Relaxed structures from a DFT study of Li on Mg's site in MgZnO2 (Pmc21)

They can include metastable forms and reference structures, such as a clean host or a free molecule. Learned potentials proposed many of the starting structures, and made any amorphous part.

A periodic cell (LiMg15O32Zn16, net moment 1 μB), relaxed in DD-RSH-CAM with forces of up to 0.16 eV/Å left:
64
Lattice="-6.5291 5.614 5.1527 -6.5291 5.614 -5.1527 -6.5291 -5.614 5.1527" pbc="T T T"
Mg -6.529 4.675 -2.61
O -8.157 3.76 -1.997
O -4.898 3.754 -1.994
O -9.803 6.521 -1.959
Li -12.733 0.753 -0.147
Mg -3.365 0.861 -0.065
Mg -6.547 0.943 -0.008
Mg -9.793 0.95 -0.002
Zn -11.432 3.699 -0.007
Zn -8.163 3.735 -0.005
Zn -4.911 3.737 -0.007
Mg -9.808 6.541 0.019
Zn -11.437 9.358 -0.002
O -8.16 1.849 0.584
O -4.904 1.842 0.577
O -11.404 1.85 0.581
O -13.053 4.702 0.602
O -9.799 4.679 0.594
O -6.531 4.668 0.617
O -11.426 7.463 0.579
O -13.053 10.275 0.598
Zn -11.443 1.85 2.534
Mg -6.52 -0.952 2.559
Mg -3.265 -0.963 2.576
Mg -9.807 -0.948 2.56
Zn -8.173 1.856 2.574
Zn -4.904 1.864 2.575
Mg -9.797 4.632 2.554
Mg -13.053 4.665 2.575
Mg -6.541 4.655 2.594
Zn -14.692 7.487 2.569
Zn -11.438 7.489 2.561
Zn -14.678 1.858 2.799
O -8.164 -1.863 3.14
O -4.899 -1.854 3.153
O -13.056 0.907 3.225
O -9.802 0.907 3.183
O -6.532 0.909 3.178
O -11.434 3.744 3.156
O -8.174 3.735 3.158
O -4.892 3.744 3.152
O -14.691 3.763 3.166
O -16.318 6.532 3.179
O -13.057 6.53 3.178
O -9.8 6.515 3.152
Zn -8.155 -1.718 5.089
Mg -9.804 0.96 5.147
Mg -6.527 0.959 5.147
Zn -11.433 3.715 5.144
Mg -13.046 0.924 5.203
Zn -14.695 3.757 5.172
Zn -8.137 3.751 5.151
O -8.165 1.845 5.73
O -14.698 1.854 5.705
O -11.423 1.851 5.747
O -13.053 4.692 5.749
O -8.428 -3.605 5.842
O -9.804 -0.917 5.759
O -16.325 4.691 5.752
O -9.801 4.672 5.756
Mg -9.801 -0.943 7.735
Zn -14.672 1.843 7.722
Zn -11.441 1.861 7.752
O -13.064 0.909 8.278

A periodic cell (LiMg15O32Zn16, charge -1), relaxed in DD-RSH-CAM with forces of up to 0.11 eV/Å left:
64
Lattice="-6.5291 5.614 5.1527 -6.5291 5.614 -5.1527 -6.5291 -5.614 5.1527" pbc="T T T"
Mg -9.792 4.67 -2.575
Mg -6.526 4.694 -2.606
O -8.156 3.764 -1.992
O -4.896 3.764 -1.991
O -9.788 6.534 -1.969
Mg -9.816 0.949 0
Mg -6.527 0.945 -0.004
Mg -3.236 0.949 0.001
Zn -11.436 3.716 0.004
Zn -8.157 3.75 0.003
Zn -4.895 3.75 0.004
Mg -9.788 6.569 -0.001
Zn -11.442 9.389 0.004
O -11.396 1.877 0.591
O -8.158 1.855 0.576
O -4.894 1.854 0.576
O -13.055 4.711 0.605
O -9.79 4.701 0.603
O -6.526 4.683 0.626
O -11.422 7.475 0.578
O -13.055 10.273 0.607
Zn -14.661 1.857 2.537
Zn -11.449 1.857 2.537
Mg -9.79 -0.944 2.578
Mg -6.526 -0.946 2.577
Zn -8.169 1.871 2.57
Zn -4.883 1.871 2.57
Mg -16.315 4.667 2.573
Mg -13.055 4.672 2.571
Mg -9.796 4.667 2.572
Mg -6.526 4.683 2.615
Zn -14.689 7.493 2.57
Zn -11.421 7.493 2.57
O -8.159 -1.846 3.157
O -4.893 -1.846 3.157
O -13.055 0.92 3.228
O -9.792 0.921 3.183
O -6.526 0.926 3.174
O -14.681 3.759 3.158
O -11.429 3.759 3.158
O -8.168 3.752 3.153
O -4.884 3.751 3.154
O -16.308 6.534 3.18
O -13.055 6.54 3.179
O -9.802 6.534 3.18
Li -6.526 -4.653 5.135
Mg -6.526 0.956 5.147
Zn -8.145 -1.898 5.157
Mg -13.055 0.948 5.194
Mg -9.793 0.954 5.152
Zn -14.69 3.739 5.15
Zn -11.42 3.739 5.15
Zn -8.139 3.775 5.156
O -8.185 -3.737 5.744
O -14.696 1.864 5.747
O -11.414 1.864 5.746
O -8.159 1.861 5.731
O -9.791 -0.913 5.757
O -16.312 4.694 5.762
O -13.055 4.695 5.758
O -9.798 4.694 5.761
Zn -14.668 1.86 7.764
Zn -11.443 1.86 7.764
O -13.055 0.925 8.27

A periodic cell (LiMg15O32Zn16, net moment 1 μB), relaxed in DD-RSH-CAM with forces of up to 0.12 eV/Å left:
64
Lattice="-6.5291 5.614 5.1527 -6.5291 5.614 -5.1527 -6.5291 -5.614 5.1527" pbc="T T T"
Mg -9.776 4.688 -2.575
Mg -6.526 4.666 -2.594
O -8.159 3.756 -1.988
O -4.892 3.756 -1.988
O -9.781 6.538 -1.965
Mg -9.811 0.948 0.01
Mg -6.526 0.945 0.008
Mg -3.24 0.948 0.01
Zn -11.434 3.726 0.02
Zn -8.17 3.739 -0.001
Zn -4.881 3.739 -0.001
Mg -13.055 6.574 -0.001
Mg -9.794 6.562 -0.006
Zn -11.438 9.381 0.016
Li -13.054 0.96 0.377
O -11.399 1.875 0.591
O -8.158 1.853 0.585
O -4.893 1.852 0.585
O -13.054 4.711 0.602
O -9.787 4.704 0.604
O -6.525 4.691 0.616
O -11.416 7.473 0.587
O -13.054 10.286 0.61
Zn -11.426 1.877 2.55
Mg -9.804 -0.926 2.578
Mg -6.526 -0.936 2.579
Zn -14.683 1.877 2.55
Zn -8.174 1.855 2.575
Zn -4.877 1.855 2.575
Mg -6.526 4.539 2.56
Mg -16.311 4.66 2.57
Mg -13.055 4.671 2.568
Mg -9.798 4.66 2.57
Zn -14.665 7.485 2.574
Zn -11.443 7.485 2.574
O -8.166 -1.835 3.162
O -4.885 -1.835 3.161
O -13.054 0.919 3.179
O -9.799 0.924 3.187
O -6.525 0.93 3.18
O -8.173 3.745 3.162
O -4.878 3.745 3.162
O -14.68 3.763 3.163
O -11.429 3.763 3.163
O -16.305 6.53 3.184
O -13.054 6.531 3.191
O -9.804 6.53 3.184
Mg -13.055 0.942 5.136
Mg -9.785 0.948 5.146
Zn -14.687 3.756 5.144
Zn -11.422 3.756 5.144
Zn -8.146 -1.887 5.173
Zn -8.142 3.767 5.169
O -8.181 -3.739 5.744
O -14.684 1.859 5.743
O -11.425 1.859 5.742
O -8.164 1.859 5.74
O -9.793 -0.91 5.757
O -16.312 4.691 5.765
O -13.054 4.69 5.765
O -9.797 4.691 5.765
Zn -14.828 1.953 7.7
Zn -11.281 1.953 7.699
O -13.054 0.928 8.065

A periodic cell (LiMg15O32Zn16, charge +1), relaxed in DD-RSH-CAM with forces of up to 0.19 eV/Å left:
64
Lattice="-6.5291 5.614 5.1527 -6.5291 5.614 -5.1527 -6.5291 -5.614 5.1527" pbc="T T T"
Mg -6.53 4.631 -2.58
Mg -9.77 4.692 -2.587
O -8.169 3.749 -1.987
O -4.891 3.755 -1.984
O -9.789 6.533 -1.951
Mg -9.686 0.883 -0.041
Mg -6.508 0.957 0.004
Mg -3.244 0.956 0.01
Zn -8.157 3.739 -0.006
Zn -4.878 3.734 0.002
Zn -11.426 3.896 -0.046
Mg -9.79 6.577 0.005
Zn -11.433 9.365 0.01
Li -13.19 0.884 0.487
O -11.313 1.93 0.582
O -8.148 1.858 0.588
O -4.886 1.855 0.593
O -13.057 4.718 0.596
O -9.782 4.702 0.604
O -6.524 4.688 0.617
O -11.419 7.468 0.593
O -13.043 10.285 0.62
Mg -9.803 -0.943 2.575
Mg -6.536 -0.933 2.566
Zn -14.721 1.89 2.567
Zn -8.156 1.865 2.576
Zn -4.883 1.853 2.58
Mg -6.525 4.534 2.562
Mg -13.063 4.676 2.564
Mg -9.787 4.67 2.573
Zn -14.66 7.487 2.566
Zn -11.442 7.483 2.578
Zn -11.453 1.867 2.847
O -4.888 -1.846 3.146
O -11.427 3.76 3.145
O -8.164 -1.836 3.162
O -13.078 0.902 3.172
O -9.806 0.926 3.167
O -6.53 0.923 3.183
O -8.174 3.745 3.166
O -4.881 3.742 3.165
O -14.681 3.766 3.167
O -16.321 6.532 3.168
O -13.059 6.529 3.19
O -9.803 6.53 3.189
Mg -13.079 0.923 5.147
Mg -9.765 0.932 5.149
Zn -14.678 3.745 5.145
Zn -8.153 -1.884 5.163
Mg -6.532 0.977 5.151
Zn -11.423 3.79 5.157
Zn -8.139 3.768 5.165
O -11.426 1.859 5.679
O -8.168 1.865 5.738
O -8.181 -3.731 5.756
O -9.789 -0.914 5.757
O -14.68 1.858 5.75
O -16.31 4.684 5.764
O -13.056 4.7 5.756
O -9.791 4.696 5.756
Zn -11.283 1.95 7.639
Mg -9.789 -0.965 7.718
Zn -14.823 1.949 7.709
O -13.042 0.933 8.047
